- NiSi$_{2}$Ti in P4/mmm, tetragonal: DFT (r2SCAN) ΔE$_{f}$ -0.48 eV atom⁻¹